First-principles data

Ca3TaO6 (C2/m, No. 12), +3% equibiaxial strain in (100)
functional: MACE-MPA-0 (machine-learned potential)
E_strain: 14.21 meV atom⁻¹
average in-plane stress (tensile positive): 5.254 GPa

Y3ScO6 (R-3, No. 148), +3% uniaxial deformation along [0001]
functional: GGA-PBEsol
E_strain: 4.887 meV atom⁻¹
uniaxial tensile stress (negative in compression): 3.955 GPa

Ac4SiGeI4 (P2/m, No. 10), +2.4% equibiaxial strain in (001)
functional: rev-vdW-DF2
E_strain: 8.247 meV atom⁻¹
average in-plane stress (tensile positive): 1.334 GPa

Ga2Al4AsBi5 (P3m1, No. 156), +2% equibiaxial strain in (11-20), other strain components zero
functional: GGA-PBEsol
E_strain: 7.488 meV atom⁻¹
average in-plane stress (tensile positive): 1.983 GPa

A15 V3Ir (Pm-3n, No. 223), +1.5% [110]/[001] shear strain
functional: GGA-PBEsol
E_strain: 1.033 meV atom⁻¹
shear stress: 1.660 GPa

KCN5O2 (Cc, No. 9), -1.5% equibiaxial strain in (001), other strain components zero
functional: r²SCAN
E_strain: 1.595 meV atom⁻¹
average in-plane stress (tensile positive): -0.749 GPa

fcc ruthenium, -1% equibiaxial strain in (111)
functional: EAM (force field)
E_strain: 6.141 meV atom⁻¹
average in-plane stress (tensile positive): -6.415 GPa

Ta5W3 (P4/mmm, No. 123), ε = -2.4% along [001], all other strain components zero
functional: EAM (force field)
E_strain: 10.33 meV atom⁻¹
uniaxial tensile stress (negative in compression): -8.155 GPa

HgZnSeTe (Pmn2_1, No. 31), +0.5% uniaxial deformation along [100]
functional: PET-OMAD-S (machine-learned potential)
E_strain: 0.094 meV atom⁻¹
uniaxial tensile stress (negative in compression): 0.218 GPa

Ge3Si3N8 (R3, No. 146), -3% uniaxial deformation along [0001]
functional: GGA-PBEsol
E_strain: 13.37 meV atom⁻¹
uniaxial tensile stress (negative in compression): -13.10 GPa

MgFePd6 (P4/mmm, No. 123), -1% equibiaxial strain in (001)
functional: EAM (force field)
E_strain: 1.219 meV atom⁻¹
average in-plane stress (tensile positive): -1.351 GPa

NaGaBi (C2/m, No. 12), +1.2% [100]/[010] shear strain
functional: PET-OMat-S (machine-learned potential)
remark: doubtful: it relaxed to a cell whose proportions differ from the given one's by over 8%
E_strain: 0.080 meV atom⁻¹
shear stress: 0.074 GPa

A15 V3Ni, -3% uniaxial deformation along [111]
functional: PET-OMAD-S (machine-learned potential)
E_strain: 8.027 meV atom⁻¹
uniaxial tensile stress (negative in compression): -6.905 GPa

GeAs2Te4 (R-3m), +2% uniaxial strain along [11-20], other dimensions held
functional: r²SCAN+rVV10
E_strain: 3.195 meV atom⁻¹
uniaxial tensile stress (negative in compression): 1.845 GPa

PbSiGe2 (Amm2, No. 38), -0.8% uniaxial deformation along [100]
functional: PET-OMat-S (machine-learned potential)
E_strain: 0.348 meV atom⁻¹
uniaxial tensile stress (negative in compression): -0.505 GPa

Ti3TaC2N2 (R-3m, No. 166), +0.75% equibiaxial strain in (10-10)
functional: PET-OMAD-S (machine-learned potential)
E_strain: 1.725 meV atom⁻¹
average in-plane stress (tensile positive): 3.739 GPa

InAl5P3Sb3 (P3m1, No. 156), +1.6% equibiaxial strain in (0001)
functional: r²SCAN
E_strain: 5.435 meV atom⁻¹
average in-plane stress (tensile positive): 2.098 GPa

AgCdHgBSe4 (I-4, No. 82), +2% uniaxial deformation along [100]
functional: r²SCAN
E_strain: 1.138 meV atom⁻¹
uniaxial tensile stress (negative in compression): 0.779 GPa

VCoGe (Pnma, No. 62), -0.8% equibiaxial strain in (001)
functional: GGA-PBEsol
E_strain: 1.764 meV atom⁻¹
average in-plane stress (tensile positive): -2.713 GPa

CeLaCd3Pb3 (P-4m2, No. 115), +2.4% equibiaxial strain in (100)
functional: SevenNet-0 (machine-learned potential)
E_strain: 4.748 meV atom⁻¹
average in-plane stress (tensile positive): 1.079 GPa

Pd4Ag (R-3m), -2% uniaxial strain along [11-20]
functional: EAM (force field)
E_strain: 2.821 meV atom⁻¹
uniaxial tensile stress (negative in compression): -3.144 GPa

Pt7Pb (Fm-3m, No. 225), +1% equibiaxial strain in (110)
functional: GGA-PBEsol
E_strain: 2.509 meV atom⁻¹
average in-plane stress (tensile positive): 2.731 GPa

SiO2 (silica) (P2_1/c, No. 14), -0.75% equibiaxial strain in (100)
functional: GGA-PBEsol
E_strain: 0.050 meV atom⁻¹
average in-plane stress (tensile positive): -0.158 GPa

CdMg7S6Se2 (P3m1), +3% biaxial strain in the (0001) plane, other dimensions held
functional: SevenNet-0 (machine-learned potential)
E_strain: 15.40 meV atom⁻¹
average in-plane stress (tensile positive): 3.167 GPa

Mn2O3 (R-3), -2% biaxial strain in the (0001) plane
functional: SevenNet-l3i5 (machine-learned potential)
remark: doubtful
E_strain: 6.210 meV atom⁻¹
average in-plane stress (tensile positive): -5.275 GPa

Sn2PtS6 (C2/m, No. 12), -0.5% equibiaxial strain in (001)
functional: optPBE-vdW
E_strain: 0.318 meV atom⁻¹
average in-plane stress (tensile positive): -0.378 GPa

LaFCl2 (P63/mmc), +1.6% biaxial strain in the (0001) plane
functional: r²SCAN+D3(BJ)
E_strain: 5.513 meV atom⁻¹
average in-plane stress (tensile positive): 2.428 GPa

Ti3MoAl2 (P-3m1, No. 164), -0.75% uniaxial deformation along [0001]
functional: EAM (force field)
E_strain: 0.494 meV atom⁻¹
uniaxial tensile stress (negative in compression): -1.179 GPa

N (nitrogen) (P-1, No. 2), +1.5% uniaxial deformation along [010]
functional: MACE-MPA-0+D3(BJ) (machine-learned potential)
E_strain: -0.476 meV atom⁻¹
uniaxial tensile stress (negative in compression): 0.034 GPa

MgHg3Se4 (Pc, No. 7), +1% uniaxial deformation along [001]
functional: r²SCAN
E_strain: 0.369 meV atom⁻¹
uniaxial tensile stress (negative in compression): 0.426 GPa

CrSi (chromium monosilicide) (P2_13, No. 198), +1.5% equibiaxial strain in (111)
functional: PET-OMAD-S (machine-learned potential)
E_strain: 6.326 meV atom⁻¹
average in-plane stress (tensile positive): 5.643 GPa

MoCo3Si4 (R3), +1.5% biaxial strain in the (10-10) plane
functional: MACE-MPA-0 (machine-learned potential)
E_strain: 6.025 meV atom⁻¹
average in-plane stress (tensile positive): 5.324 GPa